Calculations on IrAlSr$_{2}$S$_{5}$ (space group Pnma, orthorhombic) with DFT-r2SCAN yield a density of 4.67 g/cm³, an E$_{hull}$ (compound itself excluded from the hull) of 185 meV atom⁻¹ and an E$_{coh}$ per atom of 4.67 eV/atom.
With r2SCAN+U+rVV10, we obtain for Bi2NiHfO6 (space group R3) a computed smallest direct gap of 3.16 eV.